DFT results

Within PBEsol, the band of the umbrella of CH3 bonded to Si (2 modes per cell) at the reacting site after the step O-H* + SiMe3(NC4H8) → O-SiMe2(NC4H8)* + CH4 on Q³ α-cristobalite SiO2(101) surface (4.9 SiOH nm⁻²) (A_cell = 1.6 nm²) (remark: such values missed their lab check in r2SCAN+rVV10; the product may have lower forms) is found to have an intensity-weighted average harmonic wavenumber of 1222 cm⁻¹.